DFT results

| formula | space group | system | theory | result |
|---|---|---|---|---|
| Ti3GeO8 | Cm, no. 8 | (100) in-plane biaxial strain of +3% | DFT-PBEsol | a 10.05 Å; lattice parameter b 3.857 Å; cell length c 7.693 Å; density ρ 4.152 g/cm³; mean nearest-neighbor separation 1.923 Å; shortest Ti–X distance (X in the first shell) 1.932 Å |
| PtW | P4/mmm, no. 123 | -3% axial strain in the [110] direction | DFT-PBE | a 2.722 Å; cell length c 4.182 Å; density ρ 20.32 g/cm³; mean nearest-neighbor separation 2.722 Å; shortest Pt–X distance (X in the first shell) 2.722 Å; first-shell Pt bond distance (max.) 2.873 Å |
| Sn2CuAg5 | Pmm2, no. 25 | (100) in-plane biaxial strain of -1% | DFT-PBEsol | a 4.760 Å; lattice parameter b 5.764 Å; cell length c 5.049 Å; density ρ 10.07 g/cm³; mean nearest-neighbor separation 2.842 Å; shortest Sn–X distance (X in the first shell) 2.849 Å |
| Ni21V2C6 | Fm-3m, no. 225 | - | DFT-PBE | a 10.34 Å |